Simulation summary

crystal, symmetry, case, method, remark, result
2×1-reconstructed (100) face of silicon with one hydrogen atom chemisorbed on every dimer atom, -, "band of the C-C stretch of CH3 bonded to C (mixed with the rock of CH3 bonded to C; the 3rd highest in wavenumber of 3 such; 4 modes per cell) at the reacting site after the step Si-H* + Hf(NEt2)4 → Si-Hf(NEt2)3* + HNEt2, computational cell 1.2 nm² in area", GGA-PBEsol, "not checked against measurements; the product may have lower forms; rough, from few k-points", IR intensity per cell summed over both in-plane directions 35 km/mol
single-silanol-terminated (101) surface of α-cristobalite SiO2 with a hydroxyl density of 4.9 nm⁻², -, "etch step (*O)3SiF + Cl2(g) → (*O)2SiClF + *OCl (Cl2 breaking the Si-O back bond), simulation box with 1.63 nm² in-plane area", rev-vdW-DF2//r²SCAN+rVV10, r2SCAN+rVV10 missed its lab check on barriers; a lower path may exist, activation energy from the adsorbed state 3.24 eV; barrier height relative to the separated reactants 2.88 eV; reverse barrier 0.95 eV; largest energy rise from any state to a later one on the reaction profile (overall barrier) 3.24 eV
LaCl3 (10-10) surface, -, "reaction La* + 3 Cl* + 3 HCOOH(g) → La vacancy + La(HCOO)3(g) + 3 HCl(g) at a top La atom (originally bonded to 8 Cl), periodic surface cell, 1.96 nm² in area", ωB97M-V//r²SCAN+rVV10, r2SCAN+rVV10 missed its lab check on which materials etch, ΔE_rxn per atom removed (overall reaction) 4.98 eV
the reaction Ti(cyclo[CCHCHCHCH])* → Ti* + cyclo[CCHCHCHCH]* on Al-terminated γ-TiAl(110) precovered with 15.3 Al per nm², -, 1.37 nm² cell, rev-vdW-DF2, "this method missed its lab check on clean surfaces' barriers; the barrier may be far too high, as the path may not begin at the reactant's lowest pose; only an estimate, as no saddle converged", "activation barrier for the back reaction starting from separately adsorbed products 0.21 eV; ΔEa,app (covered − clean), with gas-phase reference states -0.62 eV"
interstitial F at the coincidence interface of C54 TiSi2(001) with N-terminated wurtzite AlN(000-1), -, "one solute per 0.79 nm² of interface, 4:9 surface-cell match, rotation angle 0.1°, AlN under 2.5% and 1.9% in-plane strain, a shortest, c longest", RPBE, "the same calculation in r2SCAN missed its lab check; an idealized interface, with no sites tried inside the AlN; the fracture surfaces are metastable; a lower, rearranged form on a fracture surface isn't counted; the conductor would break within itself first; includes a transfer of charge that parted faces wouldn't have", "ΔW_sep per solute atom (Rice-Wang), solute on the AlN fracture surface, negative for embrittlement 0.79 eV"
hydroxylated (0001) surface of α-Al2O3 with a bridging OH density of 15.3 nm⁻², -, "reaction O-H* + MoOCl4 → O-MoOCl3* + HCl (first ligand exchange), slab model with a 1.37 nm² lateral cell", rev-vdW-DF2//r²SCAN+rVV10, "r2SCAN+rVV10 missed its lab check on barriers; a lower path may exist; the path ends above the lowest product, and the step's own rise may be far lower", overall kinetic barrier for reaction and desorption (largest cumulative climb between any state and a later one) 0.85 eV
4H-SiC, No. 186, "complex of vanadium incorporated on the Si sublattice and P incorporated on the C sublattice, 4H polytype, charge +1, spin 1/2, on the quasi-cubic site of C and the quasi-cubic site of Si, about Cs symmetry, nucleus: C with 3 Si at 1.87 to 1.91 Å and 1 V at 1.89 Å, 1.89 Å from the atom with the most spin", HSE06, -, principal ¹³C hyperfine coupling constant of smallest magnitude -15.7 MHz; A(¹³C) principal value (second largest in magnitude) -16.3 MHz; A(¹³C) principal value (largest in magnitude) -23.1 MHz; core-polarization contribution to the ¹³C isotropic hyperfine coupling constant 6.85 MHz
monoclinic ZrO2, No. 14, "La-Cl pair (La_Zr–Cl_O), charge +1, spin 1/2, on the O site with 3 Zr at a mean 2.09 Å, about C1 symmetry, nucleus: O with 3 Zr at 2.22 to 2.32 Å and 1 Cl at 2.35 Å, with the most spin", PBEsol on HSE06 geometries, this charge is never the stable one, "¹⁷O Fermi contact term -26.9 MHz; axial component of the ¹⁷O hyperfine tensor, (A∥ − A_iso)/2 -86.6 MHz; ¹⁷O quadrupole coupling constant -8.69 MHz; spin density integrated over the atom's Voronoi cell 0.567 electrons"
reaction (Cp)* → CHCHCHCHCH* on Al/Ru-terminated RuAl(110), -, -, RPBE//rev-vdW-DF2, -, Ea from the adsorbed reactant 1.08 eV
NiSi, No. 62, "Ca diffusion by exchange with a vacancy, Si-site species + V_Si pair, cell setting with b < a < c", RPBE on r²SCAN geometries, not checked against measurements; the host rearranges differently round the pair and the lone vacancy, solute–vacancy binding enthalpy at 0 K (positive when the pair is bound) 0.70 eV
reaction IrCp(CO)2* + O* → Ir(CO)2* + cyclo[CH(O)CHCHCHCH]* on Ir(100), -, -, harmonic transition-state theory on rev-vdW-DF2, "this method missed its lab check on barriers; an adsorbate's ring lies on the surface, and has nearly left its metal; a much lower path may exist", "log10 of the forward rate constant in s⁻¹ at 200 °C, per site at unit coverages -3.2; log10 of the forward rate constant in s⁻¹ at 300 °C, per site at unit coverages -0.2; log10 of the forward rate constant in s⁻¹ at 400 °C, per site at unit coverages 1.9"
"antipolar orthorhombic (Pbca) ZrO2 with Mg on 3.12% of cation sites, compensating vacancies on 1.56% and uncompensated vacancies on 1.56% of O sites", -, "zero stress, one Zr31MgO62 special quasirandom structure (SQS)", GGA-PBEsol, not checked against measurements, "energy difference from the polar Pca2_1 phase, E − E(Pca2_1) -7.8 meV per formula unit"
OsAl, Pm-3m, "free-standing 0.83 nm diameter [100] nanowire, 12 atoms per repeat, as Al6Os6", RPBE on rescaled r²SCAN geometries, not checked against measurements, per-atom excess energy E_exc vs. bulk (0 K) 1.024 eV per atom; excess energy per unit nominal surface area at 0 K 2.46 J/m^2
interstitial Ni in amorphous SiBCN containing 8% H, -, "for q = +2, averaged over cells with only the lowest-energy site of each counted", r²SCAN, this method missed its lab check; the glass is a bond-switching model; the guest binds to a flaw of the glass in some cells; an electronic state is unsure, separation of the nickel atom from its closest neighbor 1.92 Å
a-In-Ga-O (cation ratio In:Ga = 1:5), -, "Ga atom (bonded to 4 O at 1.82 to 1.90 Å) (the lower in coupling of 2 such), pristine, quenched model 7", r²SCAN, such values missed their lab check; a learned potential made the glass, ⁷¹Ga QCC (C_Q) 21.7 MHz; electric-field-gradient (EFG) asymmetry η 0.61
Ga-doped monoclinic ZrO2 (P21/c) with Ga on 6.25% of cation sites and charge-compensating vacancies on 1.56% of O sites, -, "in-plane cell vectors of the polar phase's (111) plane scaled by +2% biaxial strain, own orientation of lowest energy, one special quasi-random Zr30Ga2O63 cell", HSE06 on r²SCAN+rVV10 geometries, not checked against measurements, ΔE relative to the polar Pca2_1 film 4.9 meV per formula unit
carbon interstitial (C_i) in the vicinity of the SiO2–4H-SiC(1-100) interface, -, "in amorphous SiO2, 5.7 Å from interface 1, coordinated by 1 O and 1 Si in charge state +2 and by 1 O and 2 Si in charge state -2", r²SCAN, one site in one model; includes a wider rearrangement of the stack; its depth differs with its charge; the same calculation in HSE06 missed its lab check, effective U for charge state +1 0.20 eV
conversion of Ta(CH3O)4(NH3)* to Ta(CH3OH)(CH3O)3(NH2)* on N-terminated ε-TaN(10-11), -, -, r²SCAN+rVV10//rev-vdW-DF2, the same calculation in rev-vdW-DF2 missed its lab check, Ea from the adsorbed reactant 1.09 eV
ferroelectric orthorhombic HfO2, -, "Mg-C pair (Mg_Hf–C_O), charge +1, spin 1/2, on the O site with 3 Hf at a mean 2.10 Å, about C1 symmetry, nucleus: O with 1 C at 1.39 Å, 1 Mg at 2.13 Å and 2 Hf at 2.29 to 2.64 Å, 1.39 Å from the atom with the most spin", PBEsol on HSE06 geometries, the electron may be partly the host's own, "¹⁷O Fermi contact term -9.51 MHz; axial component of the ¹⁷O hyperfine tensor, (A∥ − A_iso)/2 -19.0 MHz; ¹⁷O quadrupole coupling constant -6.92 MHz; spin density integrated over the atom's Voronoi cell 0.113 electrons"
AlN, -, "Zr-Ti pair (Zr_Al–Ti_Al), charge -2, atom: N with 2 Al at 1.78 Å, 1 Zr at 2.09 Å and 1 Ti at 2.10 Å, 2.1 Å from the defect", r²SCAN, -, ground-state partial charge on nitrogen from Bader analysis -2.13 e; defect-induced change in the Bader charge on nitrogen 0.27 e
HfO2/SiO2 on Si(110), -, O atom (bonded to 4 Hf at 2.11 to 2.31 Å; 0.2 Å from the defect's centre; 2.9 Å into the amorphous HfO2 from the SiO2/HfO2 interface nearest the channel's upper face) at an O vacancy (charge +2; 2.9 Å into the amorphous HfO2 from the SiO2/HfO2 interface nearest the channel's upper face) in a stack, HSE06 ΔSCF, atoms' shifts narrowly missed their lab check; one small model of the interface; atoms move off their sites; the defect has rebonded away from its first site; includes this model's interface dipole, O 1s CLS vs. the average BE in the interior of the defect-free a-SiO2 layer atop the channel -0.49 eV
Ge(100)-(2×1) with one H on each dimer atom and adsorbed WCl5, -, "molecular adsorption, coverage 0.78 nm⁻²", HSE06-D3//r²SCAN+rVV10, not checked against measurements, adsorption energy (negative if bound) -1.19 eV
amorphous In-Ga-Zn-O (In:Ga:Zn = 2:1:3), -, "O atom (bonded to 2 In and 1 Zn; to 2 In and 2 Zn without the defect; 2.77 Å from the defect) at an O vacancy (charge +2; the missing O was bonded to 3 In and 1 Zn; nearest metals In at 2.3 Å, In at 2.3 Å, In at 2.4 Å, Zn at 2.8 Å and Zn at 3.3 Å)", HSE06 on r²SCAN geometries, such values missed their lab check; a learned potential made the glass, ¹⁷O QCC (C_Q) 5.14 MHz
"β-Ga2O3 film (C2/m phase, (100) orientation, free-standing, 6 cation layers)", -, "indexed on a 12.2 × 3.0 × 5.8 Å cell, 2×1 cell, bare, 2 Zn for Ga and 1 O vacancy per 35 Å² cell, dopants in the outermost cation layer", PBEsol on r²SCAN+rVV10 geometries, the same calculation in r2SCAN+rVV10 missed its lab check, "ΔE_seg from the slab center, negative if favorable -0.403 eV per Zn"